First-principles data

DD-PBE0 on HSE06 geometries run on ordered Hf₀.₅Zr₀.₅O₂ (Pc), N-for-O substitution adjacent to a Ti-for-Hf substitution (N_O–Ti_Hf), polar orthorhombic phase, Hf and Zr in alternate (001) planes, charge 0, spin 1/2, on the O site with 2 Hf and 1 Zr at a mean 2.11 Å, about C1 symmetry, nucleus: Zr with 6 O at 2.02 to 2.27 Å and 1 N at 2.29 Å, 2.29 Å from the atom with the most spin (remark: not checked against measurements; this charge is never the stable one) finished: quadrupole coupling eQVzz/h of ⁹¹Zr = -25.8 MHz
DD-PBE0 on HSE06 geometries run on monoclinic ZrO2 (P21/c), S on O's site, charge -1, spin 1/2, on the O site with 3 Zr at a mean 2.09 Å, about C1 symmetry, nucleus: Zr with 7 O at 2.07 to 2.28 Å, 3.17 Å from the atom with the most spin (remark: not checked against measurements) finished: quadrupole coupling eQVzz/h of ⁹¹Zr = -9.61 MHz
PBEsol on HSE06 geometries run on ZrSiO4 (I41/amd), P on Si's site next to a vacancy of Si, charge 0, spin 1/2, about Cs symmetry, nucleus: Zr with 8 O at 2.11 to 2.26 Å, 2.15 Å from the atom with the most spin finished: quadrupole coupling eQVzz/h of ⁹¹Zr = -24.0 MHz, net spin on the atom (in its Voronoi cell) = -0.017 electrons